First-principles data

1. a-InGaZnO4 obtained at a quenching rate of 3 K ps⁻¹, O atom (neighbours Ga at 1.84 Å (which has 4 O), Zn at 1.94 Å (4 O), In at 2.14 Å (6 O); 3.08 Å from the defect) at an O vacancy (charge +2; the missing O was bonded to 1 Ga and 2 Zn; nearest metals Ga at 2.0 Å, Zn at 2.1 Å, Zn at 2.7 Å, Ga at 3.1 Å and Ga at 3.1 Å), 1 eV broadening, energy scale calibrated to ZnO's measured peak: r²SCAN with a full core hole (remark: such values missed their lab check; a learned potential made the glass; the structure isn't a minimum in HSE06; includes a lasting rearrangement of the glass) rising-edge energy at 0.25 Mb in the O K-edge absorption spectrum 532.10 eV, intensity-weighted mean energy of the O K-edge absorption (528–548 eV) 538.49 eV, X-ray absorption peak energy Ep (O K edge, 1st of 3 peaks) 534.5 eV, photon energy of O K-edge absorption peak 2 of 3 541.8 eV, oxygen K-edge NEXAFS peak position (3rd peak out of 3) 546.8 eV
2. a-SiO2 with 1.4 free OH/nm², recoil ejection of H from the surface, kick along the outward normal to the H atom, which has 1 H-O bond to the surface and is outermost, 1.45 nm² cell at 0 K: r²SCAN (remark: a learned potential made the glass) interatomic distance in the H–O bond to the surface before momentum transfer 0.96 angstrom, initial Bader charge of the H recoil atom 0.65 e, mean Bader charge on the bonded O neighbors before the kick -1.44 e